{"compound": "Ni6FeSb", "space_group": "Cmmm", "method": "PET-OMat-S (machine-learned potential)", "VRH shear modulus G [GPa]": 62.99, "aggregate Young's modulus Y (VRH) [GPa]": 168.6, "ν_VRH": 0.338, "polycrystalline longitudinal elastic wave velocity vl [km s⁻¹]": 5.290, "speed of sound (shear waves, polycrystal) [km s⁻¹]": 2.617, "θD from the mean sound velocity [K]": 382.5}
{"compound": "Mg7ZnGe4", "space_group": "P-43m", "method": "DFT-HSE06", "VRH shear modulus G [GPa]": 44.55, "aggregate Young's modulus Y (VRH) [GPa]": 105.5, "highest zone-center phonon frequency of the computed cell [1/cm]": 332.1, "ν_VRH": 0.184, "polycrystalline longitudinal elastic wave velocity vl [km s⁻¹]": 5.785, "speed of sound (shear waves, polycrystal) [km s⁻¹]": 3.601}
{"compound": "TiAuGa", "space_group": "F-43m", "method": "DFT-PBEsol", "VRH shear modulus G [GPa]": 49.60, "aggregate Young's modulus Y (VRH) [GPa]": 132.4, "elastic constant C11 [GPa]": 173.8, "elastic constant C12 [GPa]": 113.8, "elastic constant C44 [GPa]": 69.39}
{"compound": "ZrCo4Sn", "space_group": "F-43m", "method": "MACE-MPA-0 (machine-learned potential)", "VRH shear modulus G [GPa]": 54.78, "aggregate Young's modulus Y (VRH) [GPa]": 148.0, "elastic constant C11 [GPa]": 223.2, "elastic constant C12 [GPa]": 136.0, "elastic constant C44 [GPa]": 63.84, "ν_VRH": 0.351}